gaseous Ni(iPr-amd) (name: (N,N'-diisopropylacetamidinato)nickel) was studied in G0W0@ωB97X-D3(BJ)//ωB97X-D3(BJ) (remark: not checked against measurements), where its binding energy of occupied level 31, counted from the highest, with levels of like energy grouped equals 18.5 eV, its binding energy of occupied level 32, counted from the highest, with levels of like energy grouped equals 19.8 eV, its binding energy of occupied level 33, counted from the highest, with levels of like energy grouped equals 22.1 eV, its binding energy of occupied level 34, counted from the highest, with levels of like energy grouped equals 23.0 eV, its binding energy of occupied level 35, counted from the highest, with levels of like energy grouped equals 23.1 eV and its binding energy of occupied level 36, counted from the highest, with levels of like energy grouped equals 24.6 eV.

Within G0W0@ωB97X-D3(BJ)//ωB97X-D3(BJ), gaseous NiCl2(cod) (name: dichloro(1,5-cyclooctadiene)nickel) (remark: not checked against measurements) is found to have a binding energy of occupied level 31, counted from the highest, with levels of like energy grouped of 15.6 eV, a binding energy of occupied level 32, counted from the highest, with levels of like energy grouped of 15.7 eV, a binding energy of occupied level 33, counted from the highest, with levels of like energy grouped of 16.5 eV, a binding energy of occupied level 34, counted from the highest, with levels of like energy grouped of 17.4 eV, a binding energy of occupied level 35, counted from the highest, with levels of like energy grouped of 18.3 eV and a binding energy of occupied level 36, counted from the highest, with levels of like energy grouped of 19.1 eV.

gaseous MnCp(C2Me2)(CO) (name: (2-butyne)(carbonyl)(cyclopentadienyl)manganese) was studied in G0W0@ωB97X-D3(BJ)//ωB97X-D3(BJ) (remark: not checked against measurements; a ground state's spin is unsure), where its binding energy of occupied level 31, counted from the highest, with levels of like energy grouped equals 24.8 eV, its binding energy of occupied level 32, counted from the highest, with levels of like energy grouped equals 27.0 eV and its binding energy of occupied level 33, counted from the highest, with levels of like energy grouped equals 33.3 eV.

gaseous Ir(C5Me5)(CO) (name: carbonyl(pentamethylcyclopentadienyl)iridium) was studied in G0W0@ωB97X-D3(BJ)//ωB97X-D3(BJ) (remark: not checked against measurements; a ground state's spin is unsure), where its binding energy of occupied level 31, counted from the highest, with levels of like energy grouped equals 27.4 eV and its binding energy of occupied level 32, counted from the highest, with levels of like energy grouped equals 33.3 eV.